First-principles data

Compound, System, Functional, Atomic-sphere magnetic moment of the OH group at t = 5.94 fs [μB], Atomic-sphere magnetic moment of the OH group at t = 12.77 fs [μB], Atomic-sphere magnetic moment of the OH group at t = 21.07 fs [μB], Atomic-sphere magnetic moment of the OH group at t = 30.07 fs [μB], Atomic-sphere magnetic moment of the OH group at t = 43.57 fs [μB], Atomic-sphere magnetic moment of the OH group at t = 57.02 fs [μB]
"rearranged form of bare monoclinic HfO2(001), then modified (added HCl: 0.9 per nm²)", "recoil ejection of OH from the surface, kick along the outward normal to the group OH as a whole, which has 2 O-Hf bonds to the surface and whose O lies 0.94 Å below the highest atom, 1.06 nm² cell at 0 K, one trajectory after a recoil of 7.646 eV", r²SCAN molecular dynamics, 0.00, 0.00, 0.00, 0.00, 0.50, 0.54